DFT results

1. Ag₆Cu (R-3, No. 148): AM05 electronic density of states near the Fermi level (within about 0.2 eV) 0.264 states/eV per atom
2. Mg₂Zn₃S₂Te₃ (R3m, No. 160): PET-MAD-S 1.6 (machine-learned potential) mean atomic volume 26 Å³ per atom